First-principles data

Crystal; Space group; System; Theory; IP [eV]
SnC; #58; (001) face, 3.5 Å film; PW91; 4.2